Simulation summary

When nickel incorporated on the magnesium sublattice in MgCd2Te3 (Cc) is calculated with r2SCAN+rVV10 with HSE06 band edges, the N_unpaired (q = +1) is 3, the N_unpaired (q = 0) is 2 and the N_unpaired (q = -1) is 1. When fluorine incorporated on the oxygen sublattice in KNaSmTaO5 (P4/nmm) (site 8j at 0.02 0.02 0.67) is calculated with r2SCAN with HSE06 band edges (remark: further charges may be stable), the N_unpaired (q = +1) is 0.00 and the N_unpaired (q = 0) is 1.